Simulation summary

HSE06 on r2SCAN geometries gives an O atom (bonded to 1 Ga and 3 Zn; 2.66 Å from the defect) at an O vacancy (charge 0; the missing O was bonded to 2 In and 2 Zn; nearest metals In at 1.4 Å, Zn at 1.8 Å, In at 2.4 Å, Zn at 2.8 Å and In at 3.8 Å) in a-InGaZnO$_4$ (remark: such values missed their lab check; a learned potential made the glass) a ¹⁷O quadrupole coupling constant (C_Q) of -2.83 MHz.